Calculated properties

Co<sub>7</sub>Fe [Fm-3m], +2% equibiaxial strain in (001), other strain components zero by PBEsol => average nearest-neighbor distance ⟨d<sub>NN</sub>⟩ 2.482 angstrom, shortest Fe–X distance (X in the first shell) 2.482 angstrom, distance from iron to the furthest atom in its first coordination sphere 2.506 angstrom
A15 Nb<sub>3</sub>Sn [Pm-3n], -3% equibiaxial strain in (110), other strain components zero by r²SCAN => average nearest-neighbor distance ⟨d<sub>NN</sub>⟩ 2.650 angstrom, shortest Nb–X distance (X in the first shell) 2.566 angstrom, distance from niobium to the furthest atom in its first coordination sphere 3.266 angstrom
PdSe2 [Pa-3], +5.4% shear strain between [110] and [001] by r²SCAN => average nearest-neighbor distance ⟨d<sub>NN</sub>⟩ 2.460 angstrom, shortest Pd–X distance (X in the first shell) 2.579 angstrom, distance from palladium to the furthest atom in its first coordination sphere 2.664 angstrom
AlNb<sub>2</sub> [I4/mmm], constrained to the Nb<sub>2</sub>In lattice by r²SCAN => average nearest-neighbor distance ⟨d<sub>NN</sub>⟩ 2.896 angstrom, mean bond length between the Al site and its 10 nearest neighbours 3.000 angstrom
CHf<sub>3</sub>N<sub>2</sub>Zr [R3m], +4.5% strain along [11-20], no Poisson relaxation by PBEsol => average nearest-neighbor distance ⟨d<sub>NN</sub>⟩ 2.234 angstrom, shortest C–X distance (X in the first shell) 2.229 angstrom, distance from carbon to the furthest atom in its first coordination sphere 2.331 angstrom
CrMoO<sub>6</sub> [P4/mmm], constrained to the WMoO<sub>6</sub> lattice by r²SCAN => average nearest-neighbor distance ⟨d<sub>NN</sub>⟩ 1.894 angstrom, mean bond length between the Cr site and its 6 nearest neighbours 1.894 angstrom
Au<sub>2</sub>NiPd<sub>3</sub> [P4/mmm], constrained to the Pd<sub>3</sub>NiCu<sub>2</sub> lattice by PBEsol => average nearest-neighbor distance ⟨d<sub>NN</sub>⟩ 2.532 angstrom, mean bond length between the Au site and its 8 nearest neighbours 2.618 angstrom
NW [P6<sub>3</sub>/mmc], constrained to the NbN lattice by r²SCAN => average nearest-neighbor distance ⟨d<sub>NN</sub>⟩ 2.210 angstrom, mean bond length between the W site and its 6 nearest neighbours 2.222 angstrom
Sc2IrNi2Pt [C2/c], +3.38% shear strain between [001] and [010] by r²SCAN => average nearest-neighbor distance ⟨d<sub>NN</sub>⟩ 2.575 angstrom, shortest Ni–X distance (X in the first shell) 2.353 angstrom, distance from nickel to the furthest atom in its first coordination sphere 3.063 angstrom
Al<sub>3</sub>AuTi<sub>4</sub> [P4/mmm], constrained to the Ti<sub>4</sub>AuIn<sub>3</sub> lattice by r²SCAN => average nearest-neighbor distance ⟨d<sub>NN</sub>⟩ 2.946 angstrom, mean bond length between the Al site and its 12 nearest neighbours 2.965 angstrom
AlCoSc<sub>2</sub> [P4/mmm], constrained to the Sc<sub>2</sub>CoIn lattice by PBEsol => average nearest-neighbor distance ⟨d<sub>NN</sub>⟩ 2.809 angstrom, mean bond length between the Al site and its 14 nearest neighbours 3.180 angstrom
ScFeC2 [Amm2], on the lattice of ErFeC2 by PBEsol => average nearest-neighbor distance ⟨d<sub>NN</sub>⟩ 1.798 angstrom, mean bond length between the Sc site and its 14 nearest neighbours 2.741 angstrom